First-principles data

1. Sc4Ag3Ga (P4/mmm): r²SCAN states at the Fermi level per eV per atom of its element (Sc 3d) 0.93, states at the Fermi level per eV per atom of its element (Ag 4d) 0.077, states at the Fermi level per eV per atom of its element (Ga 4s) 0.034, states at the Fermi level per eV per atom of its element (Ga 4p) 0.30